Formula; Space group; Theory; Elastic stiffness constant C44 [GPa]; Poisson's ratio (Voigt–Reuss–Hill average); Polycrystalline longitudinal sound velocity [km s⁻¹]; v_t (polycrystal) [km s⁻¹]; θ_D from elastic constants [K]
ScInN₂; P3m1; PET-MAD-S 1.6 (machine-learned potential); 100.6; 0.244; 7.392; 4.301; 622.4